{"compound": "bare TiN(100)", "system": "MoOCl4 adsorbed on a full inhibitor layer of butanethiol (bound by BuSH → C4H9S* + ½ H2; 5.6 per nm²), less one molecule per cell,, 1.78 nm² cell", "method": "transition-state theory on rev-vdW-DF2//r²SCAN+rVV10", "remark": "not checked against measurements; it binds more strongly between the inhibitors; rates may be too high at low temperature; the adsorbed precursor is ionized, so this holds only at about one per cell; the reference layer relaxed to a lower form; with estimated vibrations", "Arrhenius activation energy for molecular desorption (400 °C) [eV]": 0.94, "log10 of the first-order rate constant for molecular desorption in s⁻¹ at 250 °C": 7.5, "log10 of the first-order rate constant for molecular desorption in s⁻¹ at 400 °C": 9.6, "log10 of the first-order rate constant for molecular desorption in s⁻¹ at 550 °C": 10.8}
{"compound": "gas-phase reaction Mo(cyclo[CH2CHCHCHCHCHCH])(CO)2 + SiH3NHSiH3 → MoH(cyclo[CH2CHCHCHCHCHCH])(N(SiH3)2)(CO)2", "system": "second reactant: a molecular model of an imide bridge; surface modeled: silicon nitride", "method": "ωB97M-V//ωB97X-D3(BJ)", "remark": "not checked against measurements", "ΔH_rxn at 298 K [kJ/mol]": -58.1, "reaction Gibbs free energy (T = 100 °C, p = 1 bar) [kJ/mol]": 17.4, "reaction Gibbs free energy (T = 200 °C, p = 1 bar) [kJ/mol]": 37.3, "reaction Gibbs free energy (T = 300 °C, p = 1 bar) [kJ/mol]": 56.9, "reaction Gibbs free energy (T = 400 °C, p = 1 bar) [kJ/mol]": 76.3}
{"compound": "surface reaction CHCNCH_ads → CHNC_ads + CH_ads over Ru(101̄1)", "method": "r²SCAN+rVV10//rev-vdW-DF2", "remark": "not checked against measurements", "reaction energy E_rxn, non-interacting separate adsorbates [eV]": -1.01}
{"compound": "InGaZnO4", "space_group": "P2/m", "system": "Al on Ga's site next to Al on Zn's site, Ga and Zn ordered in rows, charge +1, atom: Al with 5 O at 1.82 to 2.06 Å, part of the defect", "method": "HSE06 ΔSCF on r²SCAN geometries", "remark": "such values missed their lab check, which had only other elements", "Al 2p binding energy minus that of aluminum substituting for gallium in charge state 0 [eV]": 0.47}
{"compound": "reaction WO₂F₂(g) → WOF₂(g) + O(g)", "method": "PBE0-D3(BJ)//ωB97X-D3(BJ)", "remark": "not checked against measurements", "BDE(0 K) [eV]": 7.05}
{"compound": "monoclinic HfO₂", "space_group": "P2₁/c", "system": "vacancy–Zr complex (V_O–Zr_Hf), on the O site with 4 Hf neighbours at a mean 2.20 Å, net spin 0 μB at charge 0 and 1 μB at charge -1", "method": "DD-r²SCAN", "remark": "such values missed their lab check", "relaxation energy in charge state 0, from the equilibrium geometry of charge state -1 [eV]": 0.86, "electron–phonon coupling strength (Huang–Rhys factor) in charge state 0, from the geometry of charge state -1": 20, "effective phonon energy at charge 0, 0/-1 configuration coordinate [meV]": 34, "relaxation energy in charge state -1, from the equilibrium geometry of charge state 0 [eV]": 0.79, "electron–phonon coupling strength (Huang–Rhys factor) in charge state -1, from the geometry of charge state 0": 18, "effective phonon energy at charge -1, 0/-1 configuration coordinate [meV]": 33}
{"compound": "interstitial F in amorphous Ga-Zn oxide (Ga:Zn = 5:1)", "system": "at a site where it rests at charge -1 as a fluoride ion, with F bonded to Ga at 1.93 Å, Ga at 2.18 Å, Fermi level at the conduction band minimum, against ½F2", "method": "HSE06 (relaxed in HSE06)", "remark": "a learned potential made the glass; not checked against measurements; one site in one model", "defect formation energy E^f[X^q] for q = -1 [eV]": -3.51}
{"compound": "the reaction Rh(CH3NC(CH3)NCH2)(CO)2* → Rh(CO)2* + CH3NC(CH3)NCH2* on Al/Rh-terminated RhAl(110)", "method": "harmonic transition-state theory on rev-vdW-DF2", "remark": "this method missed its lab check on barriers", "log10 of the forward rate coefficient in s⁻¹ at 200 °C": 10.2, "log10 of the forward rate coefficient in s⁻¹ at 300 °C": 10.6, "log10 of the forward rate coefficient in s⁻¹ at 400 °C": 10.9, "log10 of the reverse rate coefficient in s⁻¹ per surface site at 300 °C, for unit coverages of the reacting species": 4.1}
{"compound": "amorphous ZrO₂ layer contacted on both sides by Pt(111)", "system": "model's 45 Pt atoms bonded to twelve Pt in the electrode in a stack", "method": "PBEsol on r²SCAN geometries", "remark": "atoms' shifts narrowly missed their lab check; one small model of the interface", "mean initial-state Pt 4f binding energy shift relative to the electrode-interior average [eV]": -0.06, "minimum Pt 4f initial-state CLS with respect to the average line position in the electrode interior [eV]": -0.16, "max. initial-state Pt 4f BE shift vs. the mean BE inside the electrode [eV]": 0.07}
{"compound": "gas-phase reaction In(dmap)3 → In(dmap)2 + dmap", "system": "dmap: 1-dimethylamino-2-propoxo", "method": "r²SCAN-D4//PBE0-D3(BJ)", "remark": "not checked against measurements", "ΔH_diss(298 K) of the bond [kJ/mol]": 301.9}
{"compound": "a-In–Ga–Zn–O with cation ratio In:Ga:Zn = 1:1:2", "system": "O atom (bonded to 1 In, 1 Ga and 2 Zn; 2.56 Å from the defect) at an O vacancy holding one H (charge -1; as H on metal; the missing O was bonded to 2 In and 2 Zn; nearest metals In at 1.7 Å, Zn at 1.9 Å, Zn at 2.0 Å, Zn at 2.6 Å and Zn at 3.3 Å)", "method": "LAK on r²SCAN geometries", "remark": "such values missed their lab check; a learned potential made the glass; it may ionize in a larger cell; metals trap two of the electrons, and in HSE06 such forms are almost never as stable as charge +1; includes a lasting rearrangement of the glass", "¹⁷O C_Q [MHz]": 2.07}
{"compound": "gas-phase reaction SiCl3N(C(CH3)(NCH(CH3)2))(CH(CH3)2) → SiCl3N(C(CH3)(NCH(CH3)2))(CHCH3) + CH3", "method": "rev-vdW-DF2//PBE0-D3(BJ)", "remark": "not checked against measurements", "enthalpy of reaction at 298 K [kJ/mol]": 297.0}
{"compound": "amorphous HfSiO4", "system": "reaction Si-O + H2O → Si-OH + H-O of one molecule with one Si-O bond, at one 1.68 Å bond picked for a low product, with the attacked Si bonded to 4 O, and the leaving O to 2 Si at an angle of 130° to the bond", "method": "r²SCAN+rVV10", "remark": "a learned potential made the glass; other bonds change too", "ZPVE contribution to the reactant-complex energy (w.r.t. the infinitely separated molecule and glass) [eV]": 0.12, "change in zero-point energy from the isolated gas molecule and empty glass to the transition state [eV]": 0.00, "change in zero-point energy on reaction (from the free molecule and the empty glass) [eV]": 0.13}
{"compound": "rutile TiO2 with 1 Ba for Ti and 2 F for O in 8 formula units", "system": "lowest arrangement found, stress-free, space group Imm2, the ideal rutile cell's axes a ≤ b", "method": "PBEsol", "remark": "not checked against measurements; the rutile cell is partly reconstructed; undoped rutile TiO2 comes out much too soft; includes local shifts around the defects", "avg. Ti polar shift ∥ a [Å]": 0.018, "mean polar displacement Δ_Ti along b [Å]": 0.018, "average Ti polar off-centering along c [Å]": 0.000, "ionic polarization P_ion (nominal charges) [μC cm⁻²]": 7.2}
{"compound": "unsupported (011) nanosheet comprising 8 cationic layers of orthorhombic Pca21-Hf₀.₅Zr₀.₅O₂", "system": "polar axis c, Hf and Zr in alternate planes, with 5 H2O taken up on each face per 37 Å² cell", "method": "r²SCAN+rVV10", "remark": "not checked against measurements", "effective coordination number CN_eff for cation plane 7, starting from the surface with positive polarization charge": 6.6, "effective coordination number CN_eff for cation plane 8, starting from the surface with positive polarization charge": 6.6}
{"compound": "gaseous RuO2I", "system": "name: iododioxoruthenium", "method": "ωB97M-V without VV10//ωB97X-D3(BJ)", "electric dipole moment [D]": 1.18}
{"compound": "gaseous SnF(OH)2", "system": "name: fluorodihydroxotin", "method": "ωB97M-V//ωB97X-D3(BJ)", "E(cation//cation) − E(cation//neutral) [eV]": -1.03, "E(anion, optimized) − E(anion, neutral geometry) [eV]": -0.77}
{"compound": "RuCp2 adsorbed on Co(0001), with a full layer of H in fcc hollows", "system": "coverage 1.19 per nm², intact", "method": "r²SCAN+rVV10", "smallest interatomic distance between non-bonded adsorbate H and surface Co atoms [Å]": 2.99}
{"compound": "gas-phase reaction GaCl3(AsH3) → GaCl3 + AsH3", "method": "r²SCAN-D4//PBE0-D3(BJ)", "remark": "this method missed its lab check", "ΔH_diss(298 K) of the bond [kJ/mol]": 52.4}
{"compound": "tetragonal TaP", "space_group": "I4₁md", "system": "free-standing 2.28 nm thick (001) film, 16 atomic layers, unlike faces with the top one Ta-terminated, 300 K, current along the less conductive in-plane <100> axis", "method": "PBEsol on rescaled r²SCAN geometries", "remark": "not checked against measurements; functionals differ widely on its moments", "Sharvin conductance per unit width [G₀/nm]": 8.82, "area-specific ballistic conductance G_bal/A [×10¹⁵ S/m²]": 0.302, "per-area ballistic conductance ratio (G/A)/(G/A)_bulk": 5.92, "conductivity ratio σ/σ_bulk assuming equal, constant relaxation times": 3.94}
{"compound": "pair of neutral Ca and Re atoms in vacuum", "system": "lowest electronic state found, relative to the separate atoms", "method": "scalar-relativistic LDA", "remark": "not checked against measurements; lacks spin-orbit coupling, which matters here", "interatomic potential at 1 Å [eV]": 134.9, "interatomic potential at 1.1 Å [eV]": 83.83, "interatomic potential at 1.2 Å [eV]": 52.42, "interatomic potential at 1.3 Å [eV]": 32.21, "interatomic potential at 1.4 Å [eV]": 19.07, "interatomic potential at 1.5 Å [eV]": 10.82}
{"compound": "gas-phase reaction AlMe2(OiPr) + H2O → AlMe(OH)(OiPr) + CH4", "method": "ωB97M-V//PBE0-D3(BJ)", "remark": "not checked against measurements", "enthalpy of reaction at 298 K [kJ/mol]": -137.3, "Gibbs free energy change of the reaction at 298 K and 1 bar [kJ/mol]": -130, "Gibbs free energy change of the reaction at 500 K and 1 bar [kJ/mol]": -125, "Gibbs free energy change of the reaction at 700 K and 1 bar [kJ/mol]": -121}
{"compound": "4H-SiC", "space_group": "P63mc", "system": "Na on Si's site, 4H polytype, quasi-cubic (k) Si site, charge -3, no free-carrier scattering, 1e20 defects/cm³, averaged over directions", "method": "PBEsol (partly with r²SCAN force constants) + T-matrix and Boltzmann transport", "remark": "the same calculation in r2SCAN missed its lab check on dopants that give free carriers; the defect's scattering is probably a little low; from a small supercell, whose images affect the defect strongly", "relative lowering of the 300 K lattice thermal conductivity [%]": 50, "extra thermal resistivity at room temperature [m K/kW]": 2.4}
{"compound": "isolated Au adatom on clean β-Mo₂N(001)", "method": "transition-state theory on r²SCAN+rVV10 with rev-vdW-DF2's prefactor", "remark": "this method missed its lab check on barriers; the slab's magnetism may be an artefact", "k_hop per path along the easiest direction (T = 25 °C) [s⁻¹]": 0.0018, "k_hop per path along the easiest direction (T = 100 °C) [s⁻¹]": 2.0, "k_hop per path along the easiest direction (T = 250 °C) [s⁻¹]": 6300, "k_hop per path along the easiest direction (T = 400 °C) [s⁻¹]": 540000}